Calculated properties

At the r2SCAN level, WPd5Pt6 [Immm, #71] shows a volume of 15.1 Å³/atom.

At the r2SCAN level, ScPd9Au2 [P4/mmm, #123] shows a bulk modulus of 171 GPa.

According to r2SCAN, La3InGa [Fmmm, #69] has an energy of formation of -0.56 eV/atom.

At the HSE06 level, Li2FeP2O7 [P21, #4] shows a sizes of the largest moments within atomic spheres (Fe) of 3.46 μB.